Q: What does r²SCAN give for the (211) surface plane of Ag-Zn compound Ag5Zn8 (I-43m, cubic)?
A: The surface formation energy is 1.12 J/m^2.

Q: What does r2SCAN+rVV10 give for the (013) surface plane of Sr2Bi2S5 (strontium bismuth sulfide) (Pnma, orthorhombic)?
A: The surface formation energy is 0.54 J/m^2.

Q: What does r²SCAN give for the (11-22) surface of Ti5Ga4 (P63/mcm)?
A: The surface formation energy is 1.73 J/m^2.

Q: What does r2SCAN+rVV10 give for the (101) surface plane of CsTeF5 (caesium pentafluorotellurate(IV)) (Pnma, orthorhombic)?
A: The surface formation energy is 0.20 J/m^2.

Q: What does r2SCAN+rVV10 give for the (111) surface plane of Ru-Nb-Al compound Ru2NbAl (Fm-3m, cubic)?
A: The surface formation energy is 3.65 J/m^2.

Q: What does r2SCAN+rVV10 give for the (111) surface plane of Rh-Nb-In compound Rh2NbIn (I4/mmm, tetragonal)?
A: The surface formation energy is 2.29 J/m^2.

Q: What does r²SCAN give for the (001) surface plane of Y2RhSi (yttrium rhodium silicide) (Amm2, orthorhombic)?
A: The surface formation energy is 0.97 J/m^2.

Task: estimate the r²SCAN result for the (21-31) surface plane of Tb-Fe-Co compound Tb2FeCo3 (R-3m, rhombohedral).
Answer: surface formation energy 1.62 J/m^2

Q: What does r²SCAN give for the (100) surface plane of Sr16Ge15TaO48 (Fm-3m, cubic)?
A: The surface formation energy is 1.22 J/m^2.

Q: What does r²SCAN give for the (301) surface plane of Pd-Cu-Zn compound Pd6CuZn2 (P4_2/mnm, tetragonal)?
A: The surface formation energy is 1.49 J/m^2.

Task: estimate the r²SCAN result for the (10-11) surface plane of Zr5Sn3Se (zirconium tin selenide) (P6_3/mcm, hexagonal).
Answer: surface formation energy 1.36 J/m^2

Q: What does r²SCAN give for the (010) surface of SrBiO2(NO3) (Cmcm)?
A: The surface formation energy is 0.47 J/m^2.

Q: What does DFT-LDA give for the (301) surface of Ni3B (Pnma) (no spin)?
A: The surface formation energy is 3.05 J/m^2.

Task: estimate the r²SCAN result for the (10-11) surface plane of 4H-metallic silver.
Answer: surface formation energy 0.98 J/m^2
When Ag (Fm-3m) is measured, the mean surface energy is 1.14 J/m².

Task: estimate the r²SCAN result for the (010) surface plane of srilankite ZrTi2O6.
Answer: surface formation energy 1.20 J/m^2

Task: estimate the r²SCAN result for the (001) surface plane of Ag2MgSiSe4 (I-42m, tetragonal).
Answer: surface formation energy 0.28 J/m^2

Q: What does r2SCAN+rVV10 give for the (311) surface plane of AuSi (gold silicide) (Pnma, orthorhombic)?
A: The surface formation energy is 0.99 J/m^2.

Task: estimate the r²SCAN result for the (100) surface plane of La-Au compound La5Au2 (C2/c, monoclinic).
Answer: surface formation energy 0.86 J/m^2

Q: What does r²SCAN give for the (100) surface of La3ZnN (Pm-3m)?
A: The surface formation energy is 0.72 J/m^2.

Task: estimate the r²SCAN result for the (110) surface plane of half-Heusler ScNiSb (nonmagnetic calculation).
Answer: surface formation energy 1.52 J/m^2

Task: estimate the r²SCAN result for the (211) surface plane of InGa16Al15As32 (indium gallium aluminum arsenide) (I-42m, tetragonal).
Answer: surface formation energy 0.94 J/m^2

Task: estimate the r²SCAN result for the (111) surface plane of Y-Ag-Ga compound Y2AgGa (Fm-3m, cubic).
Answer: surface formation energy 1.18 J/m^2

Task: estimate the r²SCAN result for the (010) surface plane of Sr2HfS4 (strontium hafnium sulfide) (Pbca, orthorhombic).
Answer: surface formation energy 0.51 J/m^2

Q: What does r²SCAN give for the (10-10) surface plane of Sr-Mg compound Sr3Mg16 (P6_3/mmc, hexagonal)?
A: The surface formation energy is 0.77 J/m^2.